DFT results

At the DFT (r2SCAN) level, an O atom (neighbours Ga at 1.83 Å (which has 4 O), Zn at 2.00 Å (3 O), In at 2.09 Å (4 O); 2.55 Å from the defect) at interstitial H (charge 0; as H on metal; nearest metals In at 1.8 Å, Ga at 3.0 Å, Ga at 3.6 Å, Zn at 3.6 Å and Zn at 4.3 Å) in a-InGaZnO4 (low density, 4.75 g/cc) (remark: a learned potential made the glass; the structure isn't a minimum in HSE06; this form is never the stable one in HSE06) shows a s-like net spin within the atom's PAW radius of 0.004 electrons and an atomic p spin population (PAW sphere) of 0.179 electrons.